Simulation summary

formula; space group; system; theory; energy relative to the Pc order [meV/atom]
tantalum niobium phosphide (TaNbP2); P1; atomic ordering with Cm symmetry; PET-MAD-S 1.6+D3(BJ) (machine-learned potential); -2.855